Task: estimate the DFT (PBE) result for TaNbC2 (R-3m) (+1.2% biaxial strain in the (0001) plane).
Answer: volume per atom 11.4 Å³ per atom

Task: estimate the PW91 result for a two-dimensional crystal of GeSb2Se4 (remark: doubtful: the gap is so narrow that the bands may be crossed or inverted).
Answer: calculated VBM–CBM gap 0.08 eV

Task: estimate the DFT (PBEsol) result for CdMn4S5 (R-3m).
Answer: electronic DOS in a window of about ±0.2 eV centered on the Fermi energy 0.468 states/eV per atom, spin polarisation near the Fermi level -18.41 % and largest local magnetic moment (spin contribution) 3.910 Bohr magnetons

Q: What does SevenNet-l3i5 (machine-learned potential) give for Ba2O6RuTi (Fm-3m, no. 225)?
A: The G_VRH is 84.52 GPa, the VRH-averaged elastic modulus E is 215.4 GPa, the stiffness matrix element C11 is 267.3 GPa, the stiffness matrix element C12 is 104.7 GPa, the stiffness matrix element C44 is 86.73 GPa and the Hill-averaged Poisson ratio is 0.274.